amorphous aluminum boron oxide (Al0.69B0.31O1.5) by r2SCAN with HSE06's shift (remark: a learned potential made the glass) => computed optical band gap (Tauc) 6.30 eV, refractive index at 633 nm 1.619
amorphous zinc tungsten gallium oxide (W/(Zn+W+Ga) = 0.2, Ga/(Zn+W+Ga) = 0.05) by r²SCAN (remark: a learned potential made the glass) => static relative permittivity 12.1